Simulation summary

We ran the Bethe-Salpeter equation (on r2SCAN's bands) on ZrCs2Cl6 (Fm-3m) and found that its lowest singlet exciton binding energy from the Bethe–Salpeter equation is 1.914 eV, its first bright exciton energy above S1 is 356 meV, its total oscillator strength of the lowest bright exciton is 1.18 per nm³ and its exciton singlet–triplet splitting is 216.1 meV.

We ran DFT-r2SCAN on SnSc3N (Pm-3m) and found that its minimum over directions of the r2SCAN phonon-limited resistivity ρ at 300 K is 33.21 μΩ cm, its ratio of the largest to the smallest principal resistivity calculated with r2SCAN is 1, its Ziman resistivity ρe-ph at T = 77 K (r²SCAN) is 3.75 μΩ cm, its phonon-limited temperature coefficient of resistivity α (r2SCAN, 300 K) is 0.395 % per K, its electron transport lifetime τtr at 300 K (Drude model, r2SCAN) is 10.7 fs and its plasma energy ħω_p (r2SCAN) is 3.71 eV.

When ZrGeO4 (I4_1/a) is calculated with DFT-r2SCAN, the electronic contribution to the dielectric constant is 4.53, the lowest Γ-point optical vibrational wavenumber is 169 1/cm, the max. Gamma-point phonon frequency (incl. LO/TO splitting) is 832 1/cm and the average polar-mode frequency ⟨ω⟩ is 260 1/cm.

We ran DFT-HSE06 on KTh2V3O12 (C2/c) and found that its calculated smallest direct band-gap energy Eg,dir is 4.99 eV.